Calculations on BiPd$_2$Hf (space group P4/mmm, No. 123) with DFT-r2SCAN yield a CIELAB lightness of 77, a CIE a* of 3, a CIELAB b* of 4 and a chroma (C*$_{ab}$) of 5.

Calculations on the 193Ir Mössbauer parameters of InZn$_3$Ir$_2$Ca$_2$ (space group Cm, No. 8) with DFT-r2SCAN yield a ⟨δ⟩ relative to Ir metal of 0.76 mm/s.

With DFT-r2SCAN, we obtain for Hg$_2$Li$_2$TeO$_6$ (space group C2/m, No. 12) a mean Bader basin volume V$_{Bader}$ of Li of 3.2 Å³, a mean Bader basin volume V$_{Bader}$ of Hg of 20.8 Å³, a mean Bader basin volume V$_{Bader}$ of Te of 8.7 Å³ and a mean Bader basin volume V$_{Bader}$ of O of 14.6 Å³.

With DFT-r2SCAN, we obtain for Co$_3$Y$_2$Si (space group R-3m, No. 166) an unscreened free-electron (Drude) plasma energy of 3.19 eV, a lowest unscreened intraband plasma energy over electric-field directions of 2.74 eV, a lowest plasmon energy of 15.83 eV, a plasmonic figure of merit −ε′/ε″ at 633 nm of 0.13, a percentage of solar radiation absorbed by an opaque slab of 41 % and a VLT (10 nm film) of 26 %.

Calculations on ZnIr$_4$Ti$_3$ (space group Pmma, No. 51) with DFT-r2SCAN yield a number of electrons in occupied 3d states per Ti atom of 2.8, a mean energy of the filled titanium 3d states measured from the Fermi level of -3.21 eV, a number of electrons in occupied 5d states per Ir atom of 8.1, a mean energy of the filled iridium 5d states measured from the Fermi level of -3.63 eV, a number of electrons in occupied 3d states per Zn atom of 9.9 and a mean energy of the filled zinc 3d states measured from the Fermi level of -7.57 eV.

Calculations on PdRhNiFe (space group Pmmm, No. 47) with DFT-r2SCAN yield an elastic stiffness C11 of 266 GPa, an elastic stiffness C12 of 200 GPa, an elastic stiffness C13 of 174 GPa, an elastic stiffness C22 of 273 GPa, an elastic stiffness C23 of 134 GPa and an elastic stiffness C33 of 300 GPa.

Calculations on AgTi2S4 (space group Fd-3m) with DFT-r2SCAN yield a reflectance at 450 nm of 40 %, a reflectance at 550 nm of 33 %, a reflectance at 633 nm of 32 % and a reflectance at 650 nm of 32 %.

Calculations on NaPbCrF6 (space group P-31c) with r2SCAN+U yield a zz component of the Cr electric-field-gradient tensor in its principal axis system of 0.136 ×10²¹ V/m², an EFG asymmetry parameter η at the Cr site of 0.00, a size of the Cr NMR quadrupolar coupling C$_Q$ of 0.493 MHz, a maximum chromium nuclear quadrupole resonance (NQR) frequency of 0.246 MHz, a zz component of the F electric-field-gradient tensor in its principal axis system of 8.42 ×10²¹ V/m² and an EFG asymmetry parameter η at the F site of 0.32.

Calculations on Co$_2$K$_3$H$_9$ (space group P6$_3$/mmc, No. 194) with DFT-r2SCAN yield a conduction-band effective mass of 1.70 m_e.

Calculations on SrAgSF (space group P4/nmm) with r2SCAN+SOC yield an electronic band gap at the r2SCAN+SOC level of 1.69 eV.

With DFT-r2SCAN, we obtain for Os$_3$PaTl$_2$O$_{12}$ (space group R-3m, No. 166) an average volume per atom of 15.6 Å³ per atom.

Calculations on C$_7$H$_{17}$NO$_2$Si (space group P2$_1$, No. 4) with r2SCAN+rVV10 yield a zz component of the N electric-field-gradient tensor in its principal axis system of 2.32 ×10²¹ V/m², an EFG asymmetry parameter η at the N site of 0.47, a size of the N NMR quadrupolar coupling C$_Q$ of 1.15 MHz, a maximum nitrogen nuclear quadrupole resonance (NQR) frequency of 0.992 MHz, a zz component of the Si electric-field-gradient tensor in its principal axis system of 1.04 ×10²¹ V/m² and an EFG asymmetry parameter η at the Si site of 0.28.